[r2SCAN+rVV10 shifted to the HSE06 gap] CaBi2S4 [R-3m, rhombohedral]: ordinary-ray index of refraction at a wavelength of 589 nm = 3.47, refractive index along the c axis at 589 nm = 3.18
[r2SCAN] Na2EuP4O12 [P4/nbm, tetragonal]: E_form = -2.55 eV/atom
[HSE06] L10 FePt [P4/mmm]: calculated band gap Eg = 0.00 eV
[r2SCAN+U shifted to the HSE06 gap] TiV3O9 [Cc, monoclinic]: refractive index at 589 nm for light polarized at 14° to a = 2.52, refractive index n along [010] at λ = 589 nm = 3.11, 589 nm refractive index for polarization 23° off the c-axis = 3.13